Computed values

A neutral molybdenum interstitial in NbMo$_3$S$_2$Se$_6$ (space group P3m1) (36-atom supercell) was studied in LDA, where its near-Fermi-level density of states (DOS, window half-width ≈ 0.4 eV) equals 0.271 states/eV per atom. The (010) face of Ag$_2$CdSiS$_3$Te (space group Cm) (7.9 Å thick film) was studied in optB88-vdW (remark: doubtful: it includes the strain energy of another functional's geometry), where its surface energy equals 0.48 J/m2.